Calculations on the gas-phase reaction SbH2(OEt) → SbH2 + OEt with a collision-limit estimate on ωB97M-V//PBE0-D3(BJ) (remark: not checked against measurements) yield a log10 of an upper bound on the high-pressure rate constant in s⁻¹ at 200 °C of -10.0, a log10 of an upper bound on the high-pressure rate constant in s⁻¹ at 300 °C of -4.9 and a log10 of an upper bound on the high-pressure rate constant in s⁻¹ at 400 °C of -1.4.